Calculated properties

Formula, Space group, System, Functional, Result
Hf3Au2CuAl3, P31m, "neutral point defect Au_Al, 27-atom cell", r2SCAN meta-GGA, mean outward shift of the defect site's first shell of neighbours 0.011 Å; largest shift of a host atom 0.122 Å
MgZrCo, Cmcm, "neutral Co vacancy, 36-atom cell", DFT (PBEsol), mean outward shift of the defect site's first shell of neighbours -0.037 Å; largest shift of a host atom 0.140 Å
WTi3O8, P2/m, "neutral point defect W_Ti (site 1 of 2), 24-atom cell", r2SCAN meta-GGA, mean outward shift of the defect site's first shell of neighbours -0.010 Å
Mg9LaSc2, C2/m, "neutral Mg vacancy (10-fold site), 36-atom cell", r2SCAN meta-GGA, mean outward shift of the defect site's first shell of neighbours -0.053 Å; largest shift of a host atom 0.364 Å